Simulation summary

compound & space group & functional & result \\
\hline
Cu$_{2}$MnSn intermetallic & Fm$\bar{3}$m & r2SCAN meta-GGA & density 8.38 g/cm³; energy above competing phases 71 meV/atom; cohesive energy 3.56 eV/atom; states at Fermi level 0.25 per eV per atom \\
La$_{2}$Pd$_{2}$Al intermetallic & Immm & r2SCAN meta-GGA & bulk modulus 82 GPa \\